MACE-MPA-0 (machine-learned potential) gives Al$_2$CaMgO$_5$ (space group Cm, monoclinic) a formation energy from the elements of -3.0 eV/atom. GGA-PBEsol predicts that Mg$_2$Pb$_2$SSe$_3$ (space group P4mm, tetragonal) has an average electron effective mass of 0.23 m₀. HSE predicts that MoSi2 (space group P4/mmm) (on the lattice of FeSi2) has a DOS within ~0.2 eV of E$_F$ of 0.355 states/eV per atom and an avg. Fermi velocity v$_F$ of 6.065 10⁵ m/s. HSE gives Cd$_5$MgSe$_6$ (space group C222, orthorhombic) an average electron effective mass of 0.13 m₀. r2SCAN-L predicts that BaCaMnO4 (space group I4mm) (+0.5% uniaxial strain along [001]) has a maximum local spin moment of 2.574 Bohr magnetons. DFT-LDA gives BaGaPd$_2$ (space group R-3m, rhombohedral) (-1.5% biaxial strain in the (0001) plane) a DOS within ~0.2 eV of E$_F$ of 0.462 states/eV per atom and an avg. Fermi velocity v$_F$ of 5.159 10⁵ m/s. SevenNet-l3i5+D3(BJ) (machine-learned potential) predicts that Mg4SnSiO8 (space group P3m1) has an elastic modulus C$_{44}$ of 42.09 GPa, a Poisson's ratio (Voigt–Reuss–Hill average) of 0.316, a polycrystalline longitudinal sound velocity of 6.607 km s⁻¹, an isotropic aggregate V$_S$ of 3.424 km s⁻¹ and a θ$_D$ from the mean sound velocity of 508.2 K. r²SCAN predicts that Na$_3$O$_4$W (space group I-42m, tetragonal) has a calculated E$_{gap}$ of 0.0 eV.